First-principles data

At the r2SCAN level, CuPt-ordered Ga0.5Al0.5As shows an electronic permittivity by r2SCAN of 9.79.
At the r²SCAN, with independent particles level, hexagonal Bi3OSe3 [P6_3/m, No. 176] shows a film's extinction coefficient k at 248 nm of 2.30 and a film's refractive index n at 248 nm of 0.95.
According to MS2, orthorhombic SnCu2Y2 [Cmmm, No. 65] has a density of 6.67 g/cm³ and a states at Fermi level of 0.74 per eV per atom.
According to r2SCAN, the (111) face of cubic Ni3Zr3Sb4 [I-43d, No. 220] (without spin polarization) (remark: may be polar) has a surface energy of 1.5 J/m².
At the r²SCAN+rVV10 level, monoclinic Sc3AsTe3 [P2_1/m, No. 11] (remark: without scattering by electrons) shows a lattice thermal conductivity along a at 300 K by the Boltzmann equation in r2SCAN of 3.46 W/(m K), a lattice thermal conductivity along b at 300 K by the Boltzmann equation in r2SCAN of 6.47 W/(m K), a lattice thermal conductivity along c at 300 K by the Boltzmann equation in r2SCAN of 3.46 W/(m K), a mean lattice thermal conductivity with one isotope of each element at 300 K by the Boltzmann equation in r2SCAN of 4.56 W/(m K) and a lattice thermal conductivity in its best direction at 300 K by the Boltzmann equation in r2SCAN of 6.47 W/(m K).
At the PBEsol level, orthorhombic La2Sr2O5 [Cmcm, No. 63] shows a magnetic moment of 0.0 μB per atom.
According to r2SCAN, chalcopyrite CdSnAs2 [I-42d] has a volume of 28 Å³ per atom.
According to r²SCAN, with independent particles, pyrite-type plumbic oxide [Pa-3, No. 205] has a film's extinction coefficient k at 365 nm of 0.67 and a film's refractive index n at 365 nm of 2.74.
According to r2SCAN, cubic ordered Cd0.25Zn0.75Se [P-43m, No. 215] has a theoretical Kane energy of the transition across the least direct gap of 11.64 eV.
At the harmonic phonons in HSE06 (with PBEsol+U's Born charges) level, Y3VO6 [Cmc21] (element: O) shows a lowest optical phonon at Γ (negative if imaginary) by HSE06 of 91 cm⁻¹, a highest phonon at Γ without the LO shift by HSE06 of 685 cm⁻¹, a lowest phonon among the waves that double the cell (negative if imaginary) by HSE06 of 49 cm⁻¹, a most imaginary phonon (negative, or 0 if there is none) by HSE06 of 0 cm⁻¹, a top of the phonon spectrum by HSE06 of 700 cm⁻¹ and a mean phonon frequency by HSE06 of 331 cm⁻¹.
According to r2SCAN, AlB2-type yttrium disilicide has a ratio of the second-greatest to the greatest of the three principal plasma energies of 1, a share of sunlight that a flat surface absorbs of 30 %, a transmittance of daylight through a film 10 nm thick of 21 %, a plasmonic quality −ε1/ε2 at 633 nm of 0.85, a reflectance at 633 nm of 71 % and a contrast of the reflectance between polarisations at 633 nm of 26 points.
According to Boltzmann equation in PET-MAD, on a structure that the potential relaxed and DFT didn't, orthorhombic beryllium silicon nitride (temperature: 300) has a mean lattice thermal conductivity at 300 K by the Boltzmann equation in a learned potential of 126.50 W/(m K), a lattice thermal conductivity in its best direction at 300 K by the Boltzmann equation in a learned potential of 127.79 W/(m K), a lattice thermal conductivity in its worst direction at 300 K by the Boltzmann equation in a learned potential of 124.66 W/(m K), a ratio of the best direction's lattice thermal conductivity to the worst's at 300 K by the Boltzmann equation in a learned potential of 1.03, a mean lattice thermal conductivity with one isotope of each element at 300 K by the Boltzmann equation in a learned potential of 130.27 W/(m K) and a mean width of the phonons, as a share of their frequency, at 300 K by the Boltzmann equation in a learned potential of 0.19 %.
According to r²SCAN+U, rhombohedral ferric fluoride has a theoretical band gap of 4.2 eV.
At the r²SCAN+rVV10 level, orthorhombic SrLiSb [Pnma, No. 62] shows a formation energy of -1.1 eV per atom.
At the r2SCAN level, MgZr3Co8 [R3m] shows a magnetic moment of 0.7 μB per atom.
At the r2SCAN level, orthorhombic SnGd [Cmcm, No. 63] shows a density of 8.11 g/cm³, an energy above competing phases of -20 meV/atom, a cohesive energy of 4.46 eV/atom and a states at Fermi level of 0.28 per eV per atom.
According to r2SCAN, the (001) face of tetragonal Hg10Pt3Cs4 [I4/mmm, No. 139] has a surface energy of 0.1 J/m².
At the r2SCAN level, triclinic HgAgF6 [P-1, No. 2] (remark: with spin-orbit coupling) shows an energy above competing phases of 38 meV/atom.
At the HSE06 level, triclinic TeSO5 [P-1, No. 2] shows a theoretical least direct gap of 4.91 eV.
At the Boltzmann equation in r²SCAN, with Ge's mass set to 300 level, antifluorite dimagnesium germanide [Fm-3m, No. 225] (temperature: 300, grain: 50, mass of: Ge, mass: 300.0) shows a mean lattice thermal conductivity in grains of 50 nm at 300 K by the Boltzmann equation in r2SCAN, with one element's mass changed of 4.13 W/(m K).
At the r2SCAN level, monoclinic Sn4Zr3Sb2 [C2, No. 5] shows a density of 8.04 g/cm³, an energy above competing phases of 20 meV/atom, a cohesive energy of 4.40 eV/atom and a states at Fermi level of 0.33 per eV per atom.
At the Boltzmann equation in r²SCAN level, alpha-AgGaO2 [R-3m] (temperature: 300) shows a mean lattice thermal conductivity at 300 K by the Boltzmann equation in r2SCAN of 23.32 W/(m K), a lattice thermal conductivity in r2SCAN at 300 K in the worst direction of 20.56 W/(m K), a ratio of the lattice thermal conductivity in r2SCAN at 300 K in the best direction to that in the worst of 1.4, a mean width of the phonons, as a share of their frequency, in r2SCAN at 300 K of 1.5 % and a share of the lattice thermal conductivity that is tunnelling between modes at 300 K by the Boltzmann equation in r2SCAN of 0.73 %.
According to HSE06, monoclinic CdSe2O5 [C2/c, No. 15] has a theoretical least direct gap of 4.75 eV, a density of 4.62 g/cm³ and an energy above competing phases of -12 meV/atom.
At the HSE06 level, orthorhombic Li2SiSe3 [Cmc2_1, No. 36] shows a theoretical band gap of 3.3 eV.